Task: estimate the r²SCAN result for a neutral V vacancy in Cu11V6O26 (P-1) (site 2i at 0.43 0.09 0.25, V-rich).
Answer: formation energy 10.48 eV

Task: estimate the r2SCAN+rVV10 result for C₃H₁₂Li₂N₆O₇S (100) (C2/c) (terminated by H over O, from the bulk band edges).
Answer: ionization potential 6.56 eV

Task: estimate the r2SCAN+rVV10 result for BiNi2Te3 (C2/m).
Answer: exfoliation energy 37.0 meV/Å², exfoliation energy 159 meV/atom, layer states at Fermi level 0.39 per eV per atom, layer work function 4.60 eV and layer thickness between outermost nuclei 2.94 Å

Task: estimate the r²SCAN result for NiCo₅ (101̄0) (P6̄2m) (terminated by 2 Co over CoNi).
Answer: moment within spheres of topmost atoms (Co) 2.12 μB and moment within spheres of topmost atoms (Ni) 0.79 μB

Task: estimate the r²SCAN result for Hfᵢ diffusion in zinc-blende ZnS (charge state +4) (remark: In r2SCAN a form with the displaced host atom further from the guest, or the host further rearranged, lies up to 0.3 eV below the lowest compact form; this method missed its lab check).
Answer: migration barrier (in all three dimensions) 0.89 eV

Q: What does r2SCAN with HSE06 band edges give for the O vacancy in K₂TeO₃ (P3̄) (optimal growth conditions for forming the defect)?
A: The formation energy with Fermi level in mid gap is 1.15 eV.

Task: estimate the r2SCAN with HSE06 band edges result for Cl on S's site in MgBe2S3 (Cc) (site 4a at 0.35 0.4 0.09) (remark: further charges may be stable).
Answer: unpaired electrons (charge +1) 0.00 and unpaired electrons (charge 0) 1

Task: estimate the r²SCAN result for a neutral Sm vacancy in Sm4N2S3 (C2/m) (site 4i at 0.44 0 0.14, Sm-rich).
Answer: unrelaxed formation energy 9.68 eV and change of net moment without 4f moments 1 μB